Computed values

According to r2SCAN meta-GGA, LaNi₃Zn₂ in P6/mmm has an average DOS within approximately ±0.2 eV of the Fermi level of 0.477 states/eV per atom, a direction-averaged ωp of 4.458 eV, a basal-plane Drude plasma energy ħω_p of 3.433 eV, an unscreened plasma frequency along c of 6.005 eV, a mean ρ0 × λ over crystal directions of 13.24 10⁻¹⁶ Ω m² and an in-plane ρ0 × λ (⊥ c) of 18.61 10⁻¹⁶ Ω m².
According to r2SCAN meta-GGA, TaNbSi₂C₄ in P3m1 (remark: doubtful: the average over energy may be far from the value at the Fermi level itself, and can even change the other way) has an average DOS within approximately ±0.2 eV of the Fermi level of 0.280 states/eV per atom.
At the HSE06 hybrid DFT level, BaCaZn₂Al₂ in P3̄m1 shows an average DOS within approximately ±0.2 eV of the Fermi level of 0.393 states/eV per atom, a G_Hill of 31.99 GPa, a Young's modulus E in the Hill approximation of 76.41 GPa, a C11 of 103.8 GPa, a C12 of 20.94 GPa and a C13 of 14.23 GPa.
At the r2SCAN meta-GGA level, MgP in P6̄m2 shows an average DOS within approximately ±0.2 eV of the Fermi level of 0.175 states/eV per atom.
According to r2SCAN meta-GGA, Cu2Co2PtNi in P4/mmm (+1% biaxial strain in the (001) plane, other dimensions held) has an average DOS within approximately ±0.2 eV of the Fermi level of 0.734 states/eV per atom, a spin polarisation of the electronic states near the Fermi level of -52.51 %, a maximum spin magnetic moment on a single atom of 2.070 Bohr magnetons, a total energy per atom referenced to zero strain of 3.406 meV per atom and an average in-plane normal stress (+ tensile, − compressive) of 4.269 GPa.
At the DFT-LDA level, ScCu₂ in P6/mmm (in the ScZn₂ lattice) shows an average DOS within approximately ±0.2 eV of the Fermi level of 0.752 states/eV per atom and an avg. Fermi velocity vF of 4.209 10⁵ m/s.
At the WC level, Y₃CuZn₃Si₂ in P6̄2m shows an average DOS within approximately ±0.2 eV of the Fermi level of 0.290 states/eV per atom.
At the r2SCAN-L level, LaPt₄Al₃ in R3̄m (+2.25% isotropic strain within the (112̄0) plane) shows an average DOS within approximately ±0.2 eV of the Fermi level of 0.265 states/eV per atom.
According to MS2, CaCuGaAl₂ in I4mm has an average DOS within approximately ±0.2 eV of the Fermi level of 0.341 states/eV per atom.
At the DFT-LDA level, ordered Mg₀.₄Hg₀.₆O in I4/mmm shows an average DOS within approximately ±0.2 eV of the Fermi level of 0.282 states/eV per atom.
At the MS0 level, CuAuSn in I4/mmm (uniaxial strain ∥ [110]: +4.5%) shows an average DOS within approximately ±0.2 eV of the Fermi level of 0.288 states/eV per atom and a uniaxial stress σ (positive in tension) of 2.941 GPa.
According to HSE03, MgLaIrGe₂ in I4̄m2 has an average DOS within approximately ±0.2 eV of the Fermi level of 0.338 states/eV per atom.
According to r2SCAN+rVV10, Nb₅Cu in Cmmm (in the V₅Cu lattice) has an average DOS within approximately ±0.2 eV of the Fermi level of 0.738 states/eV per atom.
According to HSE06 hybrid DFT, Mg2TaPt3 in P4/mmm has an average DOS within approximately ±0.2 eV of the Fermi level of 0.347 states/eV per atom.
According to revTPSS, Ca₂Pd₃In in R3̄m has an average DOS within approximately ±0.2 eV of the Fermi level of 0.438 states/eV per atom.
At the r2SCAN+D3(BJ)-ATM level, 1T-TiTe2 in P-3m1 (+1.5% shear strain between [1-100] and [11-20]) shows an average DOS within approximately ±0.2 eV of the Fermi level of 0.428 states/eV per atom, an avg. Fermi velocity vF of 3.914 10⁵ m/s, a total energy per atom referenced to zero strain of 0.569 meV per atom and a shear stress τ of 0.459 GPa.
At the AM05 level, SrMg₄Sc in F4̄3m ([110] axis strained by +2.4%, remaining dimensions unchanged) shows an average DOS within approximately ±0.2 eV of the Fermi level of 0.909 states/eV per atom, a total energy per atom referenced to zero strain of 2.967 meV per atom and a uniaxial stress σ (positive in tension) of 1.477 GPa.
At the DFT-LDA level, Ta2V4C3 in P3m1 shows an average DOS within approximately ±0.2 eV of the Fermi level of 0.444 states/eV per atom.
According to DFT (PBEsol), Mg₄CuGa in I422 (+1.5% isotropic strain within the (100) plane) has an average DOS within approximately ±0.2 eV of the Fermi level of 0.364 states/eV per atom and an average in-plane normal stress (+ tensile, − compressive) of 0.667 GPa.
According to HSE06 hybrid DFT, SrCaCu₂Si₂ in P4mm has an average DOS within approximately ±0.2 eV of the Fermi level of 0.383 states/eV per atom, a G_Hill of 36.07 GPa, a Young's modulus E in the Hill approximation of 88.48 GPa, a C11 of 129.5 GPa, a C12 of 16.09 GPa and a C13 of 35.12 GPa.
According to r2SCAN meta-GGA, Ba2Cu in I4/mmm (on the lattice of Ba2Ag) has an average DOS within approximately ±0.2 eV of the Fermi level of 0.948 states/eV per atom and an avg. Fermi velocity vF of 3.775 10⁵ m/s.
According to DFT-LDA, MnPd2Ga in Fm-3m has an average DOS within approximately ±0.2 eV of the Fermi level of 0.519 states/eV per atom, an avg. Fermi velocity vF of 5.883 10⁵ m/s, a spin polarisation of the electronic states near the Fermi level of -21.91 % and a maximum spin magnetic moment on a single atom of 3.680 Bohr magnetons.
According to HISS, Sr₂Sc in I4/mmm (remark: doubtful) has an average DOS within approximately ±0.2 eV of the Fermi level of 1.248 states/eV per atom.
At the PBEsol+SOC level, VSi in P2₁3 shows an average DOS within approximately ±0.2 eV of the Fermi level of 0.498 states/eV per atom.